Calculated properties

Q: What does HSE06 on r2SCAN+rVV10 geometries give for the polar Pca2₁ phase of Hf<sub>0.5</sub>Zr<sub>0.5</sub>O<sub>2</sub> with 12.5 cat.% Ga and compensating vacancies on 3.12% of O sites (Hf<sub>14</sub>Zr<sub>14</sub>Ga<sub>4</sub>O<sub>62</sub> SQS supercell, one configuration, matched to the polar phase's (001) plane at +2% biaxial strain, own lowest-energy orientation) (remark: not checked against measurements; the polar phase is strongly distorted)?
A: The highest occupied state relative to that of the polar Pca2_1 film (anion alignment) is -0.05 eV and the E<sub>CBM</sub> − E<sub>CBM</sub>(polar Pca21 film), aligned at the anions is -0.01 eV.

Task: estimate the HSE06 on r2SCAN+rVV10 geometries result for the P21/c monoclinic phase of HfO<sub>2</sub> with Ce dopants occupying 12.5% of cation sites (Hf<sub>28</sub>Ce<sub>4</sub>O<sub>64</sub> SQS supercell, one configuration, matched to the polar phase's (111) plane at +2% biaxial strain, own lowest-energy orientation) (remark: not checked against measurements).
Answer: highest occupied state relative to that of the polar Pca2_1 film (anion alignment) -0.16 eV and E<sub>CBM</sub> − E<sub>CBM</sub>(polar Pca21 film), aligned at the anions 0.21 eV